Simulation summary

Calculations on Ti substituting for Co at the Σ11 (113)[1-10] symmetric tilt grain boundary in fluorite CoSi2 (most stable site, one solute atom per 0.94 nm²) with r²SCAN yield a Hirshfeld spin moment of the Ti solute of 0.00 μ_B.